DFT results

When K2NiF4-type Sr2TiO4 is calculated with r²SCAN, the hole mass (harmonic mean over directions) is 1.500 m_e.
When VCrIr6 (P4/mmm) is calculated with EV93, the reflectance at 589 nm is 67.12 %, the refractive index at 589 nm is 4.628, the extinction coefficient at 589 nm is 4.962, the refractive index at 193 nm is 0.998 and the extinction coefficient at 193 nm is 2.160.
We ran PET-OMat-S (machine-learned potential) on NiPtCu12 (P-1) and found that its volume is 12.0 Å³ per atom.
We ran HSE on MgGeP2 (I-42d) (+1% biaxial strain in the (001) plane) and found that its computed smallest direct gap is 2.026 eV, its hole mass (harmonic mean over directions) is 0.297 m_e, its median energy of the optical transitions is 5.350 eV, its energy relative to the unstrained cell is 1.112 meV/atom and its mean in-plane stress, positive in tension is 0.850 GPa. As measured, unstrained MgGeP2 (sphalerite, F-43m) has a band gap of 2.0 eV.
We ran PBEsol+SOC on ZrCrSb (Pnma) (under uniaxial strain of +1.6% in the [010] direction) and found that its net moment is 0.00 μB per atom.
We ran HSE on TiAl2 (Cmmm) (strained +6.75% in shear between [001] and [010]) and found that its density of states within about 0.2 eV of the Fermi level is 0.309 states/eV per atom.
When Ba2LaNbO6 (C2/m) is calculated with HSE, the computed smallest direct gap is 4.730 eV.
When LaTiP2 (R-3m) is calculated with GGA-PBEsol, the density of states within about 0.2 eV of the Fermi level is 0.540 states/eV per atom, the mean Fermi velocity is 4.207 10⁵ m/s, the shear modulus (Hill average) is 58.36 GPa, the Young's modulus (Hill average) is 147.9 GPa, the elastic constant C11 is 170.8 GPa and the elastic constant C12 is 53.49 GPa.